Within r2SCAN+rVV10//rev-vdW-DF2, the sublimation 1/2 In2(C6H9F3NO)2(Me)4(s) → InC8F3H15NO(g) (C6H9F3NO has SMILES CC(C)(C)N=C([O-])C(F)(F)F) (molecular crystal, SG P21/c, 2 f.u./primitive cell, hypothetical packing from the Al analog, disordered structure modeled as ordered) (remark: the same calculation in rev-vdW-DF2 missed its lab check on differences between like compounds) is found to have a sublimation energy at 0 K without ZPE of 118.9 kJ/mol and a ΔH_sub(298 K) estimated as ΔE_static − 2RT of 113.9 kJ/mol.